Calculated properties

crystal & symmetry & case & theory & remark & result \\
\hline
indium aluminum gallium selenide In2AlGaSe6 & P1 & at 6 GPa & HSE06 & - & theoretical band gap 2.00 eV \\
SrLaZnNbO6 & P1 & - & r²SCAN & doubtful & ΔHf -3.02 eV per atom \\
potassium silver gallium sulfide KAgGa2S4 & I-42m & - & PET-MAD-S 1.6 (machine-learned potential) & - & elastic constant C11 56.80 GPa; elastic constant C12 51.00 GPa; elastic constant C13 37.66 GPa; elastic constant C33 87.97 GPa; elastic constant C44 -19.82 GPa \\
Fe-Co-Al compound FeCo2Al4 & I4/mmm & - & PBEsol+SOC & - & total magnetic moment per atom 0.02 Bohr magnetons per atom \\
K2TlInCl8 & I-4 & at 3 GPa & PBEsol & - & V/N 25.9 A^3/atom \\
Ta-Ni compound TaNi & P4/nmm & +1.5% biaxial strain in the (001) plane & HISS & - & lowest q = 0 optical phonon frequency ν_opt (minus sign if imaginary) 148.4 cm-1 \\
silver magnesium indium oxide AgMg2InO4 & I-42m & - & SevenNet-0+D3(BJ) (machine-learned potential) & - & VRH shear modulus G 23.12 GPa; E_VRH 64.51 GPa; elastic constant C11 115.9 GPa; elastic constant C12 93.93 GPa; elastic constant C13 93.89 GPa; elastic constant C33 130.7 GPa \\
ZrNiGeSi & Pmn2_1 & - & r²SCAN & - & electron-phonon coupling constant λ 0.310; electron mean free path at 300 K 6.644 nm \\